r²SCAN+rVV10//rev-vdW-DF2 predicts that the reaction CH3N(CH3)CH(O)CHN(CH3)CH3* → CH3N(CH2)CHCH(O)N(CH3)CH3* + H* on Co(0001) (remark: not checked against measurements) has a ΔE_rxn (species adsorbed separately) of -0.08 eV. PBEsol on rescaled r²SCAN geometries predicts that a freestanding 3.11 nm thick membrane with (10-10) surface orientation, made of Re (space group P63/mmc, #194) (26-atomic-layer slab, Re termination on both sides, each cut 0.80 Å above the adjacent layer, 300 K, current ∥ [1-210]) (remark: not checked against measurements) has a width-normalised Sharvin conductance G_Sh/W of 39.1 G₀/nm, an area-specific ballistic conductance G_bal/A of 0.978 ×10¹⁵ S/m², a ballistic conductance per unit area relative to bulk of 0.846 and a bulk-normalized conductivity (CRTA, same τ as bulk) of 0.697. r²SCAN+rVV10//rev-vdW-DF2 predicts that TaCp(CO)4 adsorbed on N-terminated ε-TaN(10-11) (remark: the same calculation in rev-vdW-DF2 missed its lab check on binding energies) has a harmonic free energy of adsorption at 10 Pa and 200 °C of -2.89 eV, a harmonic free energy of adsorption at 10 Pa and 300 °C of -2.55 eV and a harmonic free energy of adsorption at 10 Pa and 400 °C of -2.23 eV. rev-vdW-DF2 gives an ordered monolayer of the carboxylic acid C7H5F9O2 (R-COOH → RCOO* + H*, R = 1H,1H,2H,2H-perfluorohexyl, H* on a surface anion) on pristine (110) surface of rutile SnO2 (coverage 3.11 molecules nm⁻², 2 per surface cell) (remark: not checked against measurements; sensitive to the slab's thickness) a ΔE_rxn per molecule (vs uncoated surface + gas, negative if favourable) of -2.69 eV and a grafting energy per unit area from the vapour onto the ungrafted surface (negative = favourable) of -8.4 eV/nm². HSE06 on r²SCAN geometries gives an O atom (bonded to 4 In; 2.88 Å from the defect) at interstitial H (charge +1; as a hydroxyl; nearest metals Ga at 2.6 Å, In at 2.7 Å, In at 2.8 Å, In at 2.9 Å and Zn at 3.3 Å) in amorphous oxide with a metal composition of In:Ga:Zn = 5:1:6 (remark: such values missed their lab check; a learned potential made the glass) a ¹⁷O C_Q of 2.30 MHz. r2SCAN gives a Na_i center in wurtzite ZnO (net charge +1 e) a smallest eigenvalue of the on-site force-constant matrix of Na of 8.6 eV/Å², a middle eigenvalue of the on-site force-constant matrix of Na of 12.3 eV/Å² and an on-site spring constant k_max of sodium in the direction of greatest stiffness of 12.3 eV/Å². PBE0-D3(BJ)/SMD//B3LYP-D4 with no outer waters predicts that the aqueous conversion of [Cu(C3H5O3)(H2O)2] (distorted T-shaped, singlet, ligand bound by 1 carboxyl O, protonated at alcohol O) to [Cu(C3H5O3)(H2O)] (T-shaped, singlet, ligand bound by 1 alcohol OH and 1 carboxyl O, protonated at coordinated alcohol O) (balanced by liquid water; ligand, in any protonation state: L-lactate) (remark: not checked against measurements) has a ΔG° at 25 °C of 1.1 kJ/mol. ωB97M-V/SMD//B3LYP-D4 predicts that Si-O bond cleavage of Si(OH)2-O in ring Si(OH)2O(SiH2O)2 (strained-SiO2 cluster model) by H2O with NH3 assistance, in aqueous solution (associative pathway, 3 additional explicit waters, etchant concentration 1 mol/L) (remark: this method missed its lab check) has a ΔE_el(separated reactants → reactant complex) of -59.9 kJ/mol, an electronic energy ΔE of transition state 1 (hydrogen transfer and Si–O bond formation) referenced to the free reactants of -20.3 kJ/mol, an electronic energy of INT (adduct) relative to infinitely separated reactants of -43.4 kJ/mol, a TS2 electronic energy (Si-O bond breaks, vs. free reactants) of -24.7 kJ/mol and a relative electronic energy of the product complex (separated reactants set to zero) of -60.4 kJ/mol. harmonic transition-state theory on RPBE//rev-vdW-DF2 gives the surface reaction CH3CH2OH(ads) + Cl(ads) → CH3CH2O(ads) + HCl(ads) on Mo(110) bearing 8.0 preadsorbed Cl per nm² (in-plane cell area 1.12 nm²) (remark: the layer rearranges into a higher form than its reference, and a lower one may exist; the barrier may be too high, as the path starts above the reactants' lowest state; may be too fast, as any rise to the separated fragments isn't counted) a log10 of the forward rate coefficient in s⁻¹ per surface site at 200 °C, for unit coverages of the reactants of 0.5, a log10 of the forward rate coefficient in s⁻¹ per surface site at 300 °C, for unit coverages of the reactants of 2.7 and a log10 of the forward rate coefficient in s⁻¹ per surface site at 400 °C, for unit coverages of the reactants of 4.3. r²SCAN+rVV10 predicts that the band of the twist of SiH2 bonded to two O (mixed with the bend of OH bonded to two Zn; one mode per cell) at the reacting site after the step O-H* + O-SiH3* → (O)2SiH2* + H2 (earlier: SiH3(NiPr2) binds at O-H and loses NiPr2 as HNiPr2) on InGaZnO4 (amorphous, surface OH: 6.9 nm⁻²) (in-plane cell area of 1.2 nm²) (remark: one small patch, and a learned potential made the glass; the product may have lower forms) has a contribution of the assigned motion to the band of 76 %. LAK ΔSCF on r²SCAN geometries predicts that an In atom (with a share of the trapped electrons; neighbours O at 2.09, 2.27, 2.30 and 2.61 Å; nearest metal In at 2.80 Å; 1.85 Å from the defect) at an O vacancy (charge 0; the missing O was bonded to 3 In; nearest metals In at 1.9 Å, In at 2.0 Å, In at 2.3 Å, In at 2.5 Å and In at 3.4 Å) in amorphous In2O3 (remark: not checked against measurements; a learned potential made the glass; it may ionize in a larger cell; includes a lasting rearrangement of the glass) has an In 3d core-level binding energy shift relative to the In average in the defect-free film of -0.05 eV. PBEsol ΔSCF on r²SCAN+rVV10 geometries predicts that a surface Al atom (bonded to 3 O, and to Cl of the adsorbate; 1.7 Å below the adsorbate-free surface's top heavy atom) beside reacted BCl3 (split into BCl2 (on O) and Cl (on Al)) on hydroxylated (0001)-oriented α-Al2O3 slab with 5.1 singly coordinated and 5.1 bridging OH groups per nm² (at a coverage of 0.73/nm²) (remark: its lab check passed, but had no case like this; other products may be lower) has an Al 2p3/2 binding energy shift relative to the substrate peak of 0.07 eV. RPBE on rescaled r²SCAN geometries predicts that a freestanding 0.7 nm thick membrane with (110) surface orientation, made of Nb (space group Im-3m, #229) (slab of 3 atomic layers, ordered N adlayer (6.4 atoms/nm²) on the top surface) (remark: this method missed its lab check on elements' work functions) has a work function Φ averaged over both faces of 4.36 eV. LDA on r²SCAN+rVV10 geometries predicts that the short-circuited Pt/BaTiO3/Pt heterostructure (tetragonal P4mm film, all layers (001)-oriented) (17 cation planes, terminated by TiO2, fcc Pt lattice-matched to the film, abrupt interfaces, single-domain polarization, all outermost cations at the top interface substituted by Hf, upward polarization (toward the top)) (remark: not checked against measurements; a band edge may be pinned at the Fermi level; carriers spilled into the film in r2SCAN+rVV10, so barriers and fields reflect a pinned band edge, not the interface in the reference capacitor) has a top-interface CBO shift from the stoichiometric-interface value of 0.65 eV. RPBE//rev-vdW-DF2 predicts that the reaction Ru(cymene)(tmm)* → Ru(cymene)* + tmm* on Ru(0001) precovered with 7.5 O per nm² (1.59 nm² cell, cymene: p-cymene, tmm: trimethylenemethane) (remark: the clean surface's value is doubtful; only an estimate, as no saddle converged; it binds differently on the clean surface) has a TS energy shift, covered minus clean surface, gas-referenced of -1.53 eV. rev-vdW-DF2//r²SCAN+rVV10 predicts that the reaction Br(g) → Br(surface) on Br adsorbed on clean InP(110), coverage 4.1 nm⁻² (surface area of 1.47 nm² per cell) (remark: r2SCAN+rVV10 missed its lab check on metals; a rebuilt layer, which a real surface needn't reach) has a mean reaction energy between zero coverage and this coverage of -2.88 eV.